First-principles data

Formula  Case  Functional  Remark  Ir 4f7/2 binding energy (referenced to the Fermi level, calibrated to one measured line) [eV]  Ir 4f7/2 binding energy shift relative to the substrate peak [eV]  Initial-state part of BE(Ir 4f7/2) − BE(substrate Ir 4f7/2) [eV]  Final-state relaxation term in BE(Ir 4f7/2) − BE(substrate Ir 4f7/2) [eV]
clean Ir(111) surface  surface Ir atom (bonded to 9 Ir, and to Cl and Si of the adsorbate; level with the adsorbate-free surface's top heavy atom) beside reacted SiH2Cl2 (split into Cl2Si (on Ir) and 2 × H (on Ir)), coverage 0.98 per nm²  r2SCAN ΔSCF on r2SCAN+rVV10 geometries  its lab check passed, but had no case like this; other products may be lower  60.45  -0.36  -0.34  -0.02